{"compound": "clean W(110) surface", "system": "reaction MoO2Br2 → MoO2Br* + Br* at a full inhibitor layer of butanethiol (bound by BuSH → C4H9S* + ½ H2; 6.1 per nm²), surface cell area 1.48 nm²", "method": "r2SCAN+rVV10", "remark": "the inhibitors move aside, over an unknown barrier", "reacting Mo-Br distance at the transition state [Å]": 3.43, "reacting Mo-W distance at the transition state [Å]": 3.48, "reacting Br-W distance at the transition state [Å]": 3.62}